Computed values

According to rev-vdW-DF2, COOH adsorbed on Ru(0001) precovered with 5.9 Cl per nm² (1.02 nm² cell) has a net charge of the adsorbed species by Bader analysis of -0.34 e, a change in work function due to adsorption of 0.27 eV and a harmonic ν$_{max}$ of the adsorbate of 3548 1/cm.

At the r2SCAN on PBEsol geometries level, antisite disorder in Cr3Si (space group Pm-3n) (long-range order parameter 0.75, where 1 is ordered and 0 random, begun with parallel moments) (remark: some moments ended antiparallel, which may not be the lowest order; this functional tends to overestimate metals' moments) shows a mean absolute value of the on-site magnetic moments m$_{i}$ of 0.09 μ_B and a largest absolute magnetic moment on any atom of 0.83 μ_B.

According to r2SCAN+rVV10, initially pristine α-Al$_{2}$O$_{3}$(1$\bar{1}$02) with HF adsorbed at 6.6 nm⁻² (cell area 1.22 nm²) has a N$_{broken}$ (back bonds, per cell) of 0.

According to r2SCAN on rescaled PBEsol geometries, an unsupported Ø 1.27 nm nanowire with [110] axial orientation, made of cubic Co (space group Fm$\bar{3}$m) (30-atom repeat unit) (remark: not checked against measurements) has an excess energy with respect to bulk at 0 K of 0.556 eV/atom and an excess energy per unit nominal surface area at 0 K of 2.65 J/m².

At the r2SCAN+rVV10//rev-vdW-DF2 level, AlH$_{2}$(CH$_{3}$)(ads) on NiAl(100) with Al termination (remark: the same calculation in rev-vdW-DF2 missed its lab check on binding energies) shows a harmonic Gibbs free energy of adsorption at 10 Pa and 200 °C of -1.77 eV, a harmonic Gibbs free energy of adsorption at 10 Pa and 300 °C of -1.52 eV and a harmonic Gibbs free energy of adsorption at 10 Pa and 400 °C of -1.26 eV.

At the HSE06 ΔSCF on r2SCAN geometries level, a Zn atom (neighbours O at 1.91, 2.01, 2.10 and 2.11 Å; nearest metal Ga at 3.14 Å) in amorphous Ga-Zn-O with Ga:Zn = 1:1 (quenched structure 6, no defects) (remark: not checked against measurements; a learned potential made the glass) shows a Zn 2p core-level shift (CLS) from the mean Zn binding energy in the pristine film of 0.32 eV.

According to PBEsol on r2SCAN geometries, an O vacancy (1.9 Å into the amorphous SiO2 from the electrode's outer plane; nearest its centre are Si at 1.2 Å, Ti at 1.9 Å and O at 2.4 Å) in a stack of amorphous SiO$_{2}$ sandwiched between TiN(001) electrodes with 1.7 additional O atoms/nm² (remark: atoms' shifts narrowly missed their lab check; one small model of the interface) has a mean initial-state N 1s core-level shift (CLS) in binding energy due to the defect for 2 atoms at 2.9 Å from its centre of 0.07 eV, a defect-induced initial-state O 1s core-level shift for one atom 3.0 Å from the defect center of 0.02 eV, a defect-induced initial-state O 1s core-level shift for one atom 3.2 Å from the defect center of -0.07 eV, a defect-induced initial-state Ti 2p core-level shift for one atom 3.4 Å from the defect center of 0.00 eV, a defect-induced ΔE$_{B}$(Ti 2p) (initial state, one atom 3.5 Å from the defect center, lower of 2 distinct values there) of -0.04 eV and a defect-induced initial-state Ti 2p binding-energy shift for one atom 3.5 Å from the defect center (higher-valued of 2 site types at that distance) of 0.02 eV.

According to DFT (r2SCAN), an O atom (bonded to 2 In and 2 Zn at 1.96 to 2.20 Å) in In-Ga-Zn oxide (amorphous, 2:1:2 metal atomic ratio) (quenched structure 5, no defects) (remark: such values missed their lab check; a learned potential made the glass) has a NQCC C_Q for ¹⁷O of -2.33 MHz and a quadrupole asymmetry parameter η of 0.41.